DFT results

According to Boltzmann equation in the hybrid HSE06, nickel(II) bromate (Ni(BrO₃)₂) [P2₁/c] (temperature: 300) (remark: without scattering by spins) has an orientation-averaged phonon thermal conductivity at 300 K calculated with the HSE06 hybrid functional of 2.28 W/m-K, a LTC in the most thermally resistive direction at 300 K from the phonon Boltzmann equation at the HSE06 level of 1.67 W/m-K and a κL anisotropy (max/min) at 300 K from the HSE06 phonon BTE of 1.81.